First-principles data

Compound, Space group, System, Method, Result
TaZrAlO₆, #150, face: (1 0 0), r²SCAN, surface energy of the lowest termination of (100) 1.40 J/m²
Zr₂N, #141, face: (1 0 0), r²SCAN, surface energy of the lowest termination of (100) 1.80 J/m²; work function of the lowest termination of (100) 3.08 eV